Q: What does r²SCAN+rVV10 give for SrSbO2I (No. 63)?
A: The computed least direct gap is 3.37 eV.

Q: What does DFT (r2SCAN) give for the (11-20) surface of Zn2ScAlO5 (P63/mmc)?
A: The surface energy is 1.35 J/m2.

Q: What does r²SCAN+rVV10 give for a (110)-oriented surface of stibiotantalite (TaSbO4)?
A: The surface energy is 1.07 J/m2.

Task: estimate the DFT (r2SCAN) result for CsIn(TeO3)BrCl (P21/c).
Answer: lattice thermal conductivity along a at 300 K by the Boltzmann equation in r2SCAN 0.25 W/(m K), lattice thermal conductivity along b at 300 K by the Boltzmann equation in r2SCAN 0.37 W/(m K), lattice thermal conductivity along c at 300 K by the Boltzmann equation in r2SCAN 0.41 W/(m K), free path beyond which half of the heat is carried at 300 K by the Boltzmann equation in r2SCAN 3.5 nm, mean lattice thermal conductivity with one isotope of each element at 300 K by the Boltzmann equation in r2SCAN 0.33 W/(m K) and share of the heat-carrying phonons' scattering that is by four-phonon collisions at 300 K by the Boltzmann equation in r2SCAN 23.7 %

Task: estimate the derived from Berry phases for the Born charges (r²SCAN+U) result for monoclinic wolframite-type CuWO4 (P2/c).
Answer: largest principal Born charge of W 7.38 e

Q: What does DFT (r2SCAN) give for hafnium monosilicide (No. 216)?
A: The computed Kane energy of the transition across the least direct gap is 0.12 eV.

Task: estimate the r²SCAN+U result for spinel MnFe2O4 (Fd-3m).
Answer: largest atomic moment 3.99 μB, magnetisation 0.75 T and lead of parallel spins over the best other order -170 meV per magnetic atom
In experiments on it, the ordered moment is 4.6 μB (spinel, powder, for Mn, 4.2 K, mean over tetrahedral A site, about 81% Mn, rest Fe, neutron diffraction) and the saturation magnetisation is 0.503 T (jacobsite).

Q: What does TASK give for KTaO2 (No. 160)?
A: The computed excess of the least direct gap over the band gap in TASK is 0.00 eV.

Q: What does r²SCAN+rVV10 give for the MgSb2(110) surface (No. 98)?
A: The ionization energy is 4.56 eV.

Q: What does DFT (r2SCAN) give for GaAl6 (Pbcm)?
A: The density is 3.20 g/cm³, the energy above competing phases is 130 meV/atom, the cohesive energy is 3.35 eV/atom and the states at Fermi level is 0.36 per eV per atom.

Task: estimate the DFT (r2SCAN) result for TiTeO4 (No. 33).
Answer: volume 12.0 Å³/atom

Q: What does DFT (r2SCAN) give for the PtGa(11-21) surface (No. 191)?
A: The work function is 4.60 eV.